DFT results

Si(100)-(2×1) surface with two H per dimer (one on each atom) versus an amorphous HfO2 surface with 6.7 OH sites per nm², initial uptake of tetrakis(dimethylamido)hafnium after the inhibitor butylphosphonic acid (100 Pa; a layer with a one-molecule gap in each cell wherever it stays), precursor pressure at the surface 10 Pa by transition-state theory on optB88-vdW//r2SCAN+rVV10 (no better than guessing on published processes) (remark: r2SCAN+rVV10 missed its lab check on sticking probabilities; first steps on ideal surfaces, not a film's selectivity; one patch of a glass that a learned potential made; this approach missed its lab check on selectivity; uptake on HfO2 may be too high) -> common logarithm of the H-terminated Si to HfO2 uptake-rate ratio at T = 150 °C -15.5, common logarithm of the H-terminated Si to HfO2 uptake-rate ratio at T = 250 °C -14.2